the gas-phase dissociative ionization e⁻ + MeN=CH2 → CH3NCH⁺ + H + 2 e⁻, parent molecule: N-methylmethanimine; ωB97M-V//ωB97X-D3(BJ); thermochemical reaction threshold ΔE(0 K) 10.35 eV
electron-impact fragmentation of SnCl4(NH3) gas into the anion SnCl4⁻ and the cation NH3⁺; B2GP-PLYP-D3(BJ)//ωB97X-D3(BJ) (remark: not checked against measurements); thermochemical reaction threshold ΔE(0 K) 8.20 eV
the gas-phase dissociative electron attachment e⁻ + AgCl(CNMe) → Ag(CNMe)⁻ (as loosely held pieces) + Cl, CNMe: methyl isocyanide; PBE0-D3(BJ)//ωB97X-D3(BJ) (remark: not checked against measurements); thermochemical reaction threshold ΔE(0 K) 3.24 eV
gas-phase dissociative ionization e⁻ + GaBr3(NCMe) → GaBr3 + MeCN⁺ + 2 e⁻, NCMe: acetonitrile; r2SCAN-D4//ωB97X-D3(BJ) (remark: not checked against measurements); thermochemical reaction threshold ΔE(0 K) 12.52 eV
gas-phase dissociative ionization e⁻ + ZnEt(nBu) → ZnEt + nBu⁺ (rearranged) + 2 e⁻; B2GP-PLYP-D3(BJ)//ωB97X-D3(BJ) (remark: not checked against measurements); thermochemical reaction threshold ΔE(0 K) 9.86 eV
gas-phase dissociative ionization e⁻ + SnH2Et2 → SnHEt2⁺ + H + 2 e⁻; r2SCAN-D4//ωB97X-D3(BJ) (remark: not checked against measurements); thermochemical reaction threshold ΔE(0 K) 9.68 eV
dissociation of an isolated MoH5 molecule into MoH4 and H⁻ upon capture of a free electron; PBE0-D3(BJ)//ωB97X-D3(BJ) (remark: not checked against measurements); thermochemical reaction threshold ΔE(0 K) 1.45 eV
gas-phase electron-impact reaction e + InOCl → InO⁺ + Cl + 2e with the cation as loosely bound fragments; PBE0-D3(BJ)//ωB97X-D3(BJ) (remark: not checked against measurements); thermochemical reaction threshold ΔE(0 K) 12.02 eV
gas-phase dissociative electron attachment e⁻ + AsH(NHMe)2 → As(NHMe)2⁻ + H; ωB97M-V//ωB97X-D3(BJ) (remark: not checked against measurements); thermochemical reaction threshold ΔE(0 K) 2.11 eV
gas-phase dissociative electron attachment e⁻ + MoMeF2 → MoMeF⁻ + F; CCSD(T)//ωB97X-D3(BJ) (remark: not checked against measurements; a ground state's spin is unsure); thermochemical reaction threshold ΔE(0 K) 4.37 eV
reaction SiCl2(OH)2(g) + e⁻ → SiCl(OH)2⁺(g) + Cl⁻(g) + e⁻; r2SCAN-D4//ωB97X-D3(BJ) (remark: not checked against measurements); thermochemical reaction threshold ΔE(0 K) 8.50 eV
gas-phase dissociative ionization e⁻ + Si(nPr)F2 → Si(nPr)F⁺ + F + 2 e⁻; ωB97M-V//ωB97X-D3(BJ) (remark: not checked against measurements); thermochemical reaction threshold ΔE(0 K) 13.33 eV
appearance of I⁺ from gaseous PO2I under electron impact (co-products: PO2 + 2 e⁻); r2SCAN-D4//ωB97X-D3(BJ) (remark: not checked against measurements); thermochemical reaction threshold ΔE(0 K) 12.56 eV
the gas-phase dissociative electron attachment e⁻ + MoO2F2 → MoOF2⁻ + O; CCSD(T)//ωB97X-D3(BJ) (remark: not checked against measurements; some of this molecule's thresholds have a large triples correction); thermochemical reaction threshold ΔE(0 K) 4.69 eV
gas-phase dissociative ionization e⁻ + AlCl2(OSiMe3) → AlCl2 + OSiMe3⁺ (rearranged) + 2 e⁻; ωB97M-V//ωB97X-D3(BJ) (remark: not checked against measurements); thermochemical reaction threshold ΔE(0 K) 11.69 eV
the gas-phase dissociative ionization e⁻ + GaCl3(AsH3) → GaCl3 + AsH3⁺ + 2 e⁻; B2GP-PLYP-D3(BJ)//ωB97X-D3(BJ) (remark: not checked against measurements); thermochemical reaction threshold ΔE(0 K) 10.29 eV
dissociative electron ionisation of isolated P(OH)2 (products: P(OH), OH⁺, 2 e⁻); PBE0-D3(BJ)//ωB97X-D3(BJ) (remark: not checked against measurements); thermochemical reaction threshold ΔE(0 K) 16.94 eV
appearance of O⁺ from gaseous ScOF under electron impact (co-products: ScF + 2 e⁻); PBE0-D3(BJ)//ωB97X-D3(BJ) (remark: not checked against measurements); thermochemical reaction threshold ΔE(0 K) 20.46 eV
gas-phase EI fragmentation ZrFCl3 + e⁻ → [ZrCl3]⁺ + F + 2e⁻; PBE0-D3(BJ)//ωB97X-D3(BJ) (remark: not checked against measurements); thermochemical reaction threshold ΔE(0 K) 14.18 eV
gas-phase dissociative electron attachment e⁻ + AlCl2(NEtMe) → AlCl2⁻ + NEtMe; r2SCAN-D4//ωB97X-D3(BJ) (remark: not checked against measurements); thermochemical reaction threshold ΔE(0 K) 1.57 eV
gas-phase EI fragmentation CBr2I2 + e⁻ → [CBr2I]⁺ + I + 2e⁻; B2GP-PLYP-D3(BJ)//ωB97X-D3(BJ) (remark: this method's mean absolute error is over its lab check's limit); thermochemical reaction threshold ΔE(0 K) 9.27 eV
reaction SnF2(g) + e⁻ → SnF⁻(g) + F(g); PBE0-D3(BJ)//ωB97X-D3(BJ) (remark: not checked against measurements); thermochemical reaction threshold ΔE(0 K) 3.94 eV
gas-phase EI fragmentation SF4 + e⁻ → [SF3]⁺ + F + 2e⁻; r2SCAN-D4//ωB97X-D3(BJ) (remark: not checked against measurements); thermochemical reaction threshold ΔE(0 K) 12.47 eV
reaction SrCl2(g) + e⁻ → SrCl⁻(g) + Cl(g); PBE0-D3(BJ)//ωB97X-D3(BJ) (remark: not checked against measurements); thermochemical reaction threshold ΔE(0 K) 3.69 eV
gas-phase dissociative ionization e⁻ + BMe2(NH2) → BMe2 + NH2⁺ + 2 e⁻; ωB97M-V//ωB97X-D3(BJ) (remark: not checked against measurements); thermochemical reaction threshold ΔE(0 K) 16.98 eV
gas-phase EI fragmentation MoFCl5 + e⁻ → [MoCl5]⁺ + F + 2e⁻; PBE0-D3(BJ)//ωB97X-D3(BJ) (remark: not checked against measurements); thermochemical reaction threshold ΔE(0 K) 11.88 eV
gas-phase dissociative ionization e⁻ + MnMe(CO)3 → MnMe(CO)2⁺ + CO + 2 e⁻; B2GP-PLYP-D3(BJ)//ωB97X-D3(BJ) (remark: not checked against measurements; a ground state's spin is unsure); thermochemical reaction threshold ΔE(0 K) 8.06 eV
reaction PO2Cl(g) + e⁻ → POCl⁻(g) + O(g); B2GP-PLYP-D3(BJ)//ωB97X-D3(BJ) (remark: not checked against measurements); thermochemical reaction threshold ΔE(0 K) 3.47 eV
gas-phase dissociative electron attachment e⁻ + HfCpF → HfCp + F⁻; CCSD(T)//ωB97X-D3(BJ) (remark: not checked against measurements; spin-contaminated); thermochemical reaction threshold ΔE(0 K) 3.45 eV
gas-phase EI fragmentation MoOI2 + e⁻ → [MoI2]⁺ + O + 2e⁻; r2SCAN-D4//ωB97X-D3(BJ) (remark: not checked against measurements); thermochemical reaction threshold ΔE(0 K) 14.69 eV
gas-phase dissociative electron attachment e⁻ + SnMe(OH) → Sn(OH)⁻ + CH3; B2GP-PLYP-D3(BJ)//ωB97X-D3(BJ) (remark: not checked against measurements); thermochemical reaction threshold ΔE(0 K) 1.63 eV
gas-phase dissociative ionization e⁻ + Mo(allyl)3 → Mo(allyl)2⁺ + allyl + 2 e⁻; r2SCAN-D4//ωB97X-D3(BJ) (remark: not checked against measurements); thermochemical reaction threshold ΔE(0 K) 8.69 eV